(110) face of bare tungsten, ordered monolayer of the phosphonic acid C6H7O3P (R-PO(OH)2 → RPO3* + H2, R = phenyl) by rev-vdW-DF2 (remark: not checked against measurements; a small difference, which magnifies errors) => incremental reaction energy per added molecule (3.54 → 4.04 nm⁻², negative if exothermic) -4.7 eV, incremental reaction energy per added molecule (4.04 → 4.72 nm⁻², negative if exothermic) -3.7 eV
Ti₂N (No. 136), Oᵢ, ground-state configuration, O adjacent to 6 Ti and 2 N by r2SCAN (remark: rough, from a coarse k-mesh) => relaxation volume 1.7 Å³
non-crystalline In–Ga–Zn oxide with [In]:[Ga]:[Zn] = 5:1:3, In atom (neighbours O at 2.05, 2.13, 2.22 and 2.30 Å; H at 1.89 Å; nearest metal Ga at 2.95 Å; 1.89 Å from the defect) at an O vacancy holding one H (charge +1; as H on metal; the missing O was bonded to 2 In and 1 Zn; nearest metals In at 2.1 Å, In at 2.1 Å, Zn at 2.2 Å, In at 3.2 Å and Zn at 3.2 Å) by r2SCAN (remark: such values missed their lab check, which had only other elements; a learned potential made the glass; the sign means little, as η is near 1) => ¹¹⁵In C_Q 232 MHz, η (EFG) 0.97
dissociation of [Mo(NH₃)(H₂O)₅]³⁺ into [Mo(NH₃)(OH)(H₂O)₄]²⁺ and H⁺ in water by ωB97M-V/SMD//B3LYP-D4 with 12 explicit outer waters (remark: this method missed its lab check; the method's mean absolute error on like measurements is 1.6 log units) => acid ionization constant (pK_a) at 25 °C 3.6, standard free energy of reaction (ΔG°_r, 25 °C) 20.3 kJ/mol
bare molybdenum(110), reaction Mo(CO)6 → Mo(CO)5* + CO* at a full inhibitor layer of methanesulfonic acid (bound by MeSO3H → CH3SO3* + ½ H2; 5.9 per nm²), at a gas pressure of 10 Pa, in a 1.54 nm² simulation cell by transition-state theory on r²SCAN+rVV10 (remark: not checked against measurements; from a constrained structure, not a true saddle; the final products' energy is unknown; the inhibitors move aside, over an unknown barrier; with estimated vibrations) => log10 of the site-normalised net rate (s⁻¹) at 150 °C, parallel reactions not considered -71.7, log10 of the site-normalised net rate (s⁻¹) at 250 °C, parallel reactions not considered -58.7, log10 of the site-normalised net rate (s⁻¹) at 350 °C, parallel reactions not considered -49.8
low-density amorphous structure of InGaZnO₄ at 4.75 grams per cubic centimetre, Zn atom (neighbours O at 1.89, 2.08, 2.10 and 2.13 Å; nearest metal Zn at 3.02 Å; 4.87 Å from the defect) at an O vacancy (charge +1; the missing O was bonded to 2 In and 1 Zn; nearest metals In at 2.0 Å, In at 2.5 Å, Zn at 2.7 Å, Ga at 3.3 Å and In at 3.6 Å) by LAK on r²SCAN geometries (remark: a learned potential made the glass; this form is never the stable one in HSE06) => s-projected atomic spin population (PAW sphere) 0.003 electrons, p contribution to the atom's net spin in its projector augmented-wave (PAW) sphere 0.002 electrons, spin-up minus spin-down d occupation in the atom's PAW sphere 0.001 electrons
the aqueous cleavage of the Si-N bond of Si(NH2)2F-NHSiH3 (a cluster model of silicon nitride) by water (helped by H2PO4⁻), 3 further explicit waters, etchant at 1 mol/L, associative path by ωB97M-V/SMD//B3LYP-D4 (remark: this method missed its lab check; in ωB97M-V/SMD it lies below a neighboring minimum, so is no barrier from that side) => ΔG‡(TS2, H transfer) measured from the separated reactants at 25 °C 24.1 kJ/mol, ΔG‡ for H transfer via TS3 measured from the separated reactants at 25 °C 3.1 kJ/mol, Gibbs energy of the sixth transition state relative to the separated reactants (H transfer, 25 °C) -21.2 kJ/mol
transition state in the aqueous oxidation of the Ge-Ge bond of GeH2(GeH3)-GeH3 (a cluster model of germanium) by peracetic acid with HF, 3 further explicit waters, etchant at 1 mol/L, its parts already together, one-step oxidation; at this point: 2 Ge-O bonds form, Ge-Ge breaks, O-O breaks and H transfer by ωB97M-V/SMD//B3LYP-D4 (remark: probably too high, as this functional overestimates saddles with a long O-O bond) => WBI(Ge–Ge_leaving) 0.73, q_IAO(central Ge) 0.25 e, leaving-germanium IAO charge 0.36 e, Wiberg bond order (WBO) of the forming germanium–oxygen bond 0.23
AbBcA BaCcB structure of bilayer α-In₂Se₃ with octahedral sides in and tetrahedral sides out, anions in capital letters, lowest plane first, electric field D/ε0 applied along the stacking axis, positive bottom to top, atoms not allowed to move by rev-vdW-DF2 (remark: not checked against measurements) => out-of-plane electronic sheet polarizability divided by ε_0 (slope of the potential step as a function of field) 17.48 Å
bare Cu(111), reaction RuO4 → RuO3* + O* at a full inhibitor layer of butanethiol (bound by BuSH → C4H9S* + ½ H2; 6.1 per nm²), 1.48 nm² cell, gas at 10 Pa by transition-state theory on optB88-vdW//r²SCAN+rVV10 (remark: not checked against measurements; from a constrained structure, not a true saddle; includes a rearrangement of the surface; the adsorbed precursor is ionized, so this holds only at about one per cell; the inhibitors move aside, over an unknown barrier; the top may be a constrained point on the way into the layer; with estimated vibrations) => log10 of the site-normalised net rate (s⁻¹) at 150 °C, parallel reactions not considered -6.1, log10 of the site-normalised net rate (s⁻¹) at 250 °C, parallel reactions not considered -4.7, log10 of the site-normalised net rate (s⁻¹) at 350 °C, parallel reactions not considered -3.7
step in which adsorbed Ir(CH₂CHCH₂)₃ and adsorbed H react to give adsorbed Ir(CH₂CHCH₂)₂ and adsorbed CH₃CHCH₂ on Al/Ir-terminated IrAl(110) by harmonic transition-state theory on r²SCAN+rVV10//rev-vdW-DF2 (remark: the same calculation in rev-vdW-DF2 missed its lab check on barriers; only an estimate, as no saddle converged) => log10 of the forward rate constant in site⁻¹ s⁻¹ at 200 °C and unit coverages 4.2, log10 of the forward rate constant in site⁻¹ s⁻¹ at 300 °C and unit coverages 5.8, log10 of the forward rate constant in site⁻¹ s⁻¹ at 400 °C and unit coverages 6.9
perovskite modification of BaTiO₃, +2% biaxial strain in the (110) film plane, Cm symmetry, axes of the pseudocubic cell with a ≤ b by PBEsol on r²SCAN+rVV10 geometries (remark: not checked against measurements) => ⟨Z*_aa⟩ of O -2.90 e, average Born effective charge of O along the b axis -2.90 e, mean cc component of the Born effective charge tensor of O -2.78 e